{"formula": "C DB with three Si nearest neighbours near the interface of SiO2/4H-SiC, polar faces", "case": "0.8 Å into the 4H-SiC from interface 2, the C face, (000-1), of 4H-SiC against SiO2, total charge 0, reaction: C• + H2S → C-SH + H", "xc": "RPBE", "remark": "one path at one site in one model; the bonds that change differ from those named; not checked against measurements", "energy of the initial state relative to the neutral dangling bond alone and H2S in the gas [eV]": 1.23, "energy of the transition state relative to the neutral dangling bond alone and H2S in the gas [eV]": 3.51}